compound & symmetry & case & theory & computed VBM–CBM gap [eV] \\
\hline
MnTiF6 & Fm-3m & +2% uniaxial strain along [111] & DFT (r2SCAN) & 1.8 \\
Hf₃Pt₂SSe₉ & P3m1, #156 & uniaxially strained by +0.5% along [1-100] & RS-DDH+SOC & 0.6 \\